crystal	space group	theory	volume [Å³/atom]
ZnCd3Te3Se	R3m	Stillinger-Weber (force field)	30.9
Hf3ZrC4	Pm-3m	PBE+rVV10L	12.6
Al2In2P3As	Cmm2	DFT-r2SCAN	23.6
NiPdFeMn	Pmm2	PET-OMat-S (machine-learned potential)	13.1